Calculated properties

Crystal	Case	Theory	Result
pair of neutral Co and Ir atoms in vacuum	lowest electronic state found	scalar-relativistic r2SCAN	HOMO level at 1.4 Å separation -4.25 eV; HOMO level at 1.5 Å separation -4.49 eV; HOMO level at 1.6 Å separation -4.53 eV; HOMO level at 1.8 Å separation -4.12 eV; HOMO level at 2 Å separation -4.64 eV
pair of neutral Ge and Zr atoms in vacuum	lowest electronic state found	scalar-relativistic r2SCAN	HOMO level at 0.7 Å separation -4.23 eV; HOMO level at 0.8 Å separation -4.36 eV; HOMO level at 0.9 Å separation -4.41 eV; HOMO level at 1 Å separation -3.90 eV; HOMO level at 1.1 Å separation -3.41 eV; HOMO level at 1.2 Å separation -3.00 eV
pair of neutral Mo and Te atoms in vacuum	lowest electronic state found	scalar-relativistic r2SCAN	HOMO level at 2.4 Å separation -4.39 eV
pair of neutral He and I atoms in vacuum	lowest electronic state found	scalar-relativistic r2SCAN	HOMO level at 2.4 Å separation -6.92 eV; HOMO level at 2.6 Å separation -6.94 eV; HOMO level at 2.8 Å separation -6.96 eV; HOMO level at 3 Å separation -6.97 eV
pair of neutral K and Ir atoms in vacuum	lowest electronic state found	scalar-relativistic r2SCAN	HOMO level at 1.3 Å separation -5.43 eV; HOMO level at 1.4 Å separation -5.31 eV; HOMO level at 1.5 Å separation -4.77 eV; HOMO level at 1.6 Å separation -4.25 eV; HOMO level at 1.8 Å separation -3.53 eV; HOMO level at 2 Å separation -4.28 eV
pair of neutral Si and Tl atoms in vacuum	lowest electronic state found	scalar-relativistic r2SCAN	HOMO level at 1.2 Å separation -5.53 eV; HOMO level at 1.3 Å separation -5.37 eV; HOMO level at 1.4 Å separation -5.24 eV; HOMO level at 1.5 Å separation -5.13 eV; HOMO level at 1.6 Å separation -5.01 eV; HOMO level at 1.8 Å separation -4.78 eV
pair of neutral Na and Cd atoms in vacuum	lowest electronic state found	scalar-relativistic r2SCAN	HOMO level at 0.5 Å separation -4.99 eV; HOMO level at 0.6 Å separation -5.16 eV; HOMO level at 0.7 Å separation -4.31 eV; HOMO level at 0.8 Å separation -4.25 eV; HOMO level at 0.9 Å separation -4.13 eV; HOMO level at 1 Å separation -4.05 eV
pair of neutral As and Ba atoms in vacuum	lowest electronic state found	scalar-relativistic r2SCAN	HOMO level at 0.3 Å separation -3.21 eV; HOMO level at 0.35 Å separation -2.16 eV; HOMO level at 0.4 Å separation -3.93 eV; HOMO level at 0.45 Å separation -3.36 eV; HOMO level at 0.5 Å separation -3.25 eV; HOMO level at 0.6 Å separation -4.02 eV